First-principles data

When a neutral Se vacancy (next to 3 Sn) in SnPtSe4 (P-3m1) (24-atom cell, from the pure elements) is calculated with PBE+D3(BJ) (remark: doubtful: it relaxed to a cell whose proportions differ from the given one's by over 8%), the defect formation energy is 1.45 eV.

When the Cl_i^0 defect in cubic ordered AgBr0.75Cl0.25 (Pm-3m) (relative to the pure elements, supercell of 32 atoms) is calculated with PET-OMat-S+D3(BJ) (machine-learned potential), the defect formation energy is 0.10 eV.

We ran DFT-PBEsol on the V_Ga^0 defect in orthorhombic GaIn3PSb3 (Pmm2) (relative to the pure elements, supercell of 32 atoms) and found that its defect formation energy is 2.00 eV.

When the V_Se^0 defect in a sheet of molybdenum diselenide (MoSe2) (Se-rich environment, 36 atoms per supercell) is calculated with MACE-MPA-0+D3(BJ) (machine-learned potential), the defect formation energy is 2.67 eV.

We ran DFT-PBE on a neutral Sn vacancy (site 2 of 2) in Sn2Si7C (P1) (30-atom cell, from the pure elements) (remark: doubtful: it includes the strain energy of another functional's geometry) and found that its defect formation energy is 0.56 eV.

We ran PET-OMat-S (machine-learned potential) on a neutral C vacancy in ScInCS (P3m1) (36-atom cell, from the pure elements) and found that its defect formation energy is -0.67 eV.

When the V_Ge^0 defect (site 2 of 2) in monoclinic HfGe2SiO8 (P2) (relative to the pure elements, supercell of 24 atoms) is calculated with r²SCAN+rVV10 (remark: doubtful: it includes the strain energy of another functional's geometry), the defect formation energy is 10.87 eV.

When the V_In^0 defect (site 3 of 4) in trigonal AlIn2N3 (P3m1) (relative to the pure elements, supercell of 36 atoms) is calculated with PBEsol+D3 (remark: doubtful: it includes the strain energy of another functional's geometry), the defect formation energy is 6.60 eV.

We ran DFT-PBE on a neutral P vacancy in GaAlP2 (P-4m2) (32-atom cell, from the pure elements) and found that its defect formation energy is 3.84 eV.

When the V_As^0 defect in orthorhombic NbTaAsP (Imm2) (relative to the pure elements, supercell of 36 atoms) is calculated with DFT-PBEsol, the defect formation energy is 4.08 eV.

When the Ne_i^0 defect in monoclinic lead metagermanate (PbGeO3) (C2/m) (relative to the pure elements, supercell of 30 atoms) is calculated with DFT-r2SCAN (remark: doubtful: it includes the strain energy of another functional's geometry), the defect formation energy is 1.44 eV.

When the V_Al^0 defect (site 1 of 4) in monoclinic Al6As3SbP2 (Cm) (relative to the pure elements, supercell of 36 atoms) is calculated with PET-OMat-S (machine-learned potential), the defect formation energy is 3.94 eV.

When a neutral O vacancy (site 3 of 3) in HfSn3O8 (C2/m) (36-atom cell, from the pure elements) is calculated with SevenNet-l3i5 (machine-learned potential), the defect formation energy is 4.41 eV.

When the Te_Sn^0 defect in rhombohedral ZnSnSeTe (R3m) (relative to the pure elements, supercell of 28 atoms) is calculated with PBE+D3(BJ), the defect formation energy is 1.21 eV.

When the V_Hf^0 defect (site 1 of 2) in tetragonal Hf2GeSiO8 (I-4) (relative to the pure elements, supercell of 24 atoms) is calculated with DFT-PBE, the defect formation energy is 16.99 eV.

When the Br_Cl^0 defect in rhombohedral AgNaClBr (R3m) (relative to the pure elements, supercell of 28 atoms) is calculated with DFT-PBEsol, the defect formation energy is 0.22 eV.

We ran SevenNet-0 (machine-learned potential) on a neutral Ge-on-Si antisite (next to 4 Sn) in Sn3GeSi2 (P3m1) (24-atom cell, from the pure elements) and found that its defect formation energy is -0.27 eV.

When the Si_Ta^0 defect in tetragonal ditantalum silicide (Ta2Si) (I4/mcm) (Si-rich environment, 24 atoms per supercell) is calculated with LAK (remark: doubtful: it includes the strain energy of another functional's geometry), the defect formation energy is 1.79 eV.

When the V_Si^0 defect in tetragonal WGeSi (I4mm) (relative to the pure elements, supercell of 27 atoms) is calculated with DFT-PBE (remark: doubtful: it includes the strain energy of another functional's geometry), the defect formation energy is 1.56 eV.

We ran DFT-PBE on a neutral Y-on-Nb antisite in YNbO4 (P2/c) (24-atom cell, from the pure elements) (remark: doubtful: it includes the strain energy of another functional's geometry) and found that its defect formation energy is 3.68 eV.

When a neutral H vacancy (11-fold site) in cotunnite-type CaH2 (Pnma) (48-atom cell, H-rich) is calculated with DFT-PBE, the defect formation energy is 1.15 eV.

We ran DFT-r2SCAN on a neutral Pt-on-W antisite in WPt2 (Immm) (27-atom cell, Pt-rich) and found that its defect formation energy is -0.07 eV.

When a neutral Mg vacancy (site 2 of 2) in Mg2TiGeO6 (R3) (40-atom cell, from the pure elements) is calculated with DFT-PBEsol, the defect formation energy is 8.98 eV.

We ran DFT-PBE on the Si_Cu^0 defect in stannite-type CoCu2SiS4 (relative to the pure elements, supercell of 32 atoms) (remark: not the ground state) and found that its defect formation energy is 1.47 eV.